DFT results

Formula & Space group & Theory & Result \\
\hline
C$_{16}$H$_{12}$CdN$_6$O$_4$ & C2/c, monoclinic & r²SCAN+rVV10 & zz component of the Cd electric-field-gradient tensor in its principal axis system -3.95 ×10²¹ V/m²; η$_Q$(Cd) 0.43 \\
KPbYCl$_6$ & P-31c, trigonal & hybrid DFT (HSE06) & theoretical minimum direct energy gap 5.69 eV; theoretical E$_g$^SOC 4.80 eV; theoretical min. direct gap (incl. SOC) 4.82 eV \\
Ba$_6$Fe$_{25}$S$_{27}$ & P-4m2, tetragonal & r²SCAN shifted to the HSE06 gap & theoretical absorption onset relative to the band gap 0.13 eV; direct absorption onset at α = 10 μm⁻¹ 1.15 eV; direct absorption coefficient at 589 nm 37 per μm; ideal solar cell efficiency for a 0.5 μm thick absorber with direct absorption only 26.7 % \\
C$_6$H$_5$N$_2$O$_6$Rb & P2$_1$/c, monoclinic & r²SCAN+SOC & bandgap (r2SCAN, SOC included) 2.19 eV \\
MgZnGe & Pnma, orthorhombic & DFT (r2SCAN) & reflectivity (450 nm) 66 %; reflectivity (550 nm) 59 %; reflectivity (633 nm) 56 %; reflectivity (650 nm) 56 % \\
RbLaPdO$_3$ & C2/m, monoclinic & DFT (r2SCAN) & Rb 4p electron count per atom (filled states) 5.9; band center ε_4p − E$_{VBM}$ of occupied Rb states -10.69 eV; La 5d electron count per atom (filled states) 1.2; band center ε_5d − E$_{VBM}$ of occupied La states -3.15 eV; La 4f electron count per atom (filled states) 0.2; band center ε_4f − E$_{VBM}$ of occupied La states -2.09 eV \\
ordered Cs$_{0.5}$Rb$_{0.5}$BiO$_2$ & C2, monoclinic & DFT (r2SCAN) & convex hull distance ΔE$_{hull}$ 8 meV per atom; atomisation energy per atom 3.62 eV/atom; ρ$_{calc}$ 6.29 g/cc; heat of formation with spin-orbit effects included -1.363 eV/atom \\
Rb$_3$Cr(O$_2$)$_4$ & I-42m, tetragonal & DFT (r2SCAN) & opposite-spin valence band edge below the VBM 0.00 eV; conduction band edge splitting ΔE$_c$ between spin channels 0.03 eV \\
Bi2MgTe4 & R-3m & r²SCAN+rVV10 & single-crystal elastic constant C11 67.0 GPa; single-crystal elastic constant C12 22.6 GPa; single-crystal elastic constant C13 17.4 GPa; single-crystal elastic constant C33 42.0 GPa; single-crystal elastic constant C44 12.2 GPa; single-crystal elastic constant C14 -1.2 GPa \\
Ba$_3$Sr$_2$Au$_4$Zn$_2$ & P-3m1, trigonal & r²SCAN+rVV10 & mean net atomic charge of Ba from Bader analysis 1.25 e; mean net atomic charge of Sr from Bader analysis 0.98 e; mean net atomic charge of Au from Bader analysis -1.40 e; mean net atomic charge of Zn from Bader analysis -0.06 e \\
Ag$_2$AuAl & I4/mmm, tetragonal & DFT (r2SCAN) & electronic density of states N(E$_F$) with SO coupling 0.25 per eV per atom \\
ZrCo$_2$Pt & P4/mmm, tetragonal & DFT (r2SCAN) & mean net atomic charge of Zr from Bader analysis 1.67 e; mean net atomic charge of Co from Bader analysis -0.17 e; mean net atomic charge of Pt from Bader analysis -1.34 e \\
ZrCuInGa & Pmmm & DFT (r2SCAN) & 4d-projected local density of states at the Fermi level per eV per zirconium atom 0.71; 3d-projected local density of states at the Fermi level per eV per copper atom 0.11; 5s-projected local density of states at the Fermi level per eV per indium atom 0.016; 5p-projected local density of states at the Fermi level per eV per indium atom 0.18; 4s-projected local density of states at the Fermi level per eV per gallium atom 0.012; 4p-projected local density of states at the Fermi level per eV per gallium atom 0.11 \\
LiAsO$_3$ & C2/c, monoclinic & DFT (r2SCAN) & single-crystal elastic constant C46 6.9 GPa \\
Ca$_2$LaSi$_4$ & Immm, orthorhombic & DFT (r2SCAN) & mean Bader basin volume V$_{Bader}$ of Ca 14.9 Å^3; mean Bader basin volume V$_{Bader}$ of La 23.1 Å^3; mean Bader basin volume V$_{Bader}$ of Si 26.5 Å^3 \\
ZrCuZnSn & Pmmm, orthorhombic & DFT (r2SCAN) & mean net atomic charge of Zr from Bader analysis 1.34 e; mean net atomic charge of Cu from Bader analysis -0.49 e; mean net atomic charge of Zn from Bader analysis -0.31 e; mean net atomic charge of Sn from Bader analysis -0.53 e \\
Mg5In4 & I4/mmm & DFT (r2SCAN) & mean Bader basin volume V$_{Bader}$ of Mg 12.2 Å^3; mean Bader basin volume V$_{Bader}$ of In 36.6 Å^3 \\
Li2BiNpTe4 & P2/m & r²SCAN+rVV10 & net spin moment 0.00 μB/atom \\
ordered Mg$_{0.75}$Cd$_{0.25}$Br$_2$ & R-3m, rhombohedral & hybrid DFT (HSE06) & theoretical minimum direct energy gap 4.50 eV; theoretical E$_g$^SOC 4.41 eV \\
Ru$_3$Al$_2$B$_2$ & Cmmm, orthorhombic & DFT (r2SCAN) & plasma frequency 3.99 eV; root mean square (RMS) electron velocity on the Fermi surface 4.37 ×10⁵ m/s; ρλ 14.7 ×10⁻¹⁶ Ω m²; minimum plasma frequency 3.12 eV; maximum plasma frequency 4.50 eV; figure of merit ρλ along the optimal transport axis 11.8 ×10⁻¹⁶ Ω m² \\
K$_2$Li$_3$FeO$_4$ & P2$_1$/c, monoclinic & r²SCAN+U & m$_e$* (DOS) 28 m0; effective density of states for electrons at T = 300 K 3.6e+21 per cm³; ΔE to next CB (same spin) 0.00 eV; effective mass of a hole (m*$_h$) 5.0 m0; hole DOS mass m$_{dh}$ 8.9 m0; valence-band effective DOS at 300 K 6.6e+20 per cm³ \\
BaScPd$_2$ & P4/mmm, tetragonal & DFT (r2SCAN) & absorptive part of the interband relative permittivity at 0.5 eV 30; absorptive part of the interband relative permittivity at 0.75 eV 24; absorptive part of the interband relative permittivity at 1 eV 24; absorptive part of the interband relative permittivity at 1.25 eV 23; absorptive part of the interband relative permittivity at 1.5 eV 23; absorptive part of the interband relative permittivity at 2 eV 13 \\
SrScMg2In4 & R-3m & DFT (r2SCAN) & resistivity–mean free path product along the worst axis 29.5 ×10⁻¹⁶ Ω m² \\
SrEuO(BO$_3$) & Pnma, orthorhombic & hybrid DFT (HSE06) & theoretical band gap 3.58 eV \\